DFT results

r²SCAN+rVV10 gives a shorted capacitor of tetragonal (P4mm) KNbO3 (001) between Au(001) electrodes (17 cation planes thick, ending in KO, fcc Au strained to fit the film, abrupt single-domain model, planes counted from the interface that the polarization points away from) (remark: not checked against measurements) an out-of-plane polar cation-anion offset in cation plane 13 of 0.08 Å, an out-of-plane polar cation-anion offset in cation plane 14 of 0.14 Å, an out-of-plane polar cation-anion offset in cation plane 15 of 0.07 Å, an out-of-plane polar cation-anion offset in cation plane 16 of 0.15 Å and an out-of-plane polar cation-anion offset in cation plane 17 of -0.08 Å.
r²SCAN+rVV10 gives a metal-ferroelectric-metal stack of (001)-oriented P4mm PbTiO₃ and Pt(001) electrodes at zero bias (17 cation planes thick, ending in TiO2, at -1% biaxial strain, fcc Pt strained to fit the film, abrupt single-domain model, planes counted from the interface that the polarization points away from) (remark: not checked against measurements) an out-of-plane polar cation-anion offset in cation plane 13 of 0.39 Å, an out-of-plane polar cation-anion offset in cation plane 14 of 0.55 Å, an out-of-plane polar cation-anion offset in cation plane 15 of 0.40 Å, an out-of-plane polar cation-anion offset in cation plane 16 of 0.52 Å and an out-of-plane polar cation-anion offset in cation plane 17 of 0.49 Å.
r²SCAN+rVV10 gives a metal–ferroelectric–metal stack (P4mm BaTiO₃ (001) film, TiN (001) electrodes, short-circuited) (17 cation planes thick, ending in BaO, rock-salt TiN strained to fit the film, abrupt single-domain model, planes counted from the interface that the polarization points away from) (remark: not checked against measurements; the electrode is strained by up to 6.1%) an out-of-plane polar cation-anion offset in cation plane 13 of 0.11 Å, an out-of-plane polar cation-anion offset in cation plane 14 of 0.13 Å, an out-of-plane polar cation-anion offset in cation plane 15 of 0.09 Å, an out-of-plane polar cation-anion offset in cation plane 16 of 0.11 Å and an out-of-plane polar cation-anion offset in cation plane 17 of 0.04 Å.
r²SCAN+rVV10 predicts that a (001)-oriented SrRuO₃/P4mm-BaTiO₃/SrRuO₃ heterostructure with RuO₂-terminated electrodes under short-circuit boundary conditions (17 cation planes thick, ending in BaO, cubic perovskite SrRuO3 strained to fit the film, abrupt single-domain model, with Pb in place of all the outermost cations at its top interface, polarized away from the top interface, planes counted from the interface that the polarization points away from) (remark: not checked against measurements) has an out-of-plane polar cation-anion offset in cation plane 13 of 0.08 Å, an out-of-plane polar cation-anion offset in cation plane 14 of 0.10 Å, an out-of-plane polar cation-anion offset in cation plane 15 of 0.08 Å, an out-of-plane polar cation-anion offset in cation plane 16 of 0.09 Å and an out-of-plane polar cation-anion offset in cation plane 17 of 0.11 Å.
r²SCAN+rVV10 gives a (001)-oriented SrMoO₃/P4mm-KNbO₃/SrMoO₃ heterostructure with MoO₂-terminated electrodes under short-circuit boundary conditions (17 cation planes thick, ending in KO, cubic perovskite SrMoO3 strained to fit the film, abrupt single-domain model, planes counted from the interface that the polarization points away from) (remark: not checked against measurements) an out-of-plane polar cation-anion offset in cation plane 13 of 0.07 Å, an out-of-plane polar cation-anion offset in cation plane 14 of 0.11 Å, an out-of-plane polar cation-anion offset in cation plane 15 of 0.06 Å, an out-of-plane polar cation-anion offset in cation plane 16 of 0.06 Å and an out-of-plane polar cation-anion offset in cation plane 17 of 0.02 Å.
r²SCAN+rVV10 gives a metal-ferroelectric-metal stack of (001)-oriented P4mm PbTiO₃ and Cr(001) electrodes at zero bias (17 cation planes thick, ending in TiO2, bcc Cr strained to fit the film, abrupt single-domain model, planes counted from the interface that the polarization points away from) (remark: not checked against measurements) an out-of-plane polar cation-anion offset in cation plane 13 of 0.29 Å, an out-of-plane polar cation-anion offset in cation plane 14 of 0.36 Å, an out-of-plane polar cation-anion offset in cation plane 15 of 0.25 Å, an out-of-plane polar cation-anion offset in cation plane 16 of 0.31 Å and an out-of-plane polar cation-anion offset in cation plane 17 of 0.17 Å.
r²SCAN+rVV10 predicts that a metal-ferroelectric-metal stack of (001)-oriented P4mm BaTiO₃ and Ag(001) electrodes at zero bias (16 cation planes thick, ending in TiO2 below and BaO above, fcc Ag strained to fit the film, abrupt single-domain model, polarized toward the top interface, planes counted from the interface that the polarization points away from) (remark: not checked against measurements) has an out-of-plane polar cation-anion offset in cation plane 13 of 0.13 Å, an out-of-plane polar cation-anion offset in cation plane 14 of 0.12 Å, an out-of-plane polar cation-anion offset in cation plane 15 of 0.12 Å and an out-of-plane polar cation-anion offset in cation plane 16 of 0.14 Å.